Simulation summary

At the r2SCAN+rVV10 level, CF3COOH adsorbate on the clean (0001) surface of ruthenium (non-dissociative adsorption, θ = 0.99 nm⁻²) shows a shortest O-Ru bond length between adsorbate and surface of 2.06 Å, a shortest C-Ru bond length between adsorbate and surface of 2.12 Å, a largest change in C-O bond length on adsorption of 0.153 Å, a largest change in C-F bond length on adsorption of 0.016 Å and a largest adsorption-induced change in C-C bond length of -0.013 Å.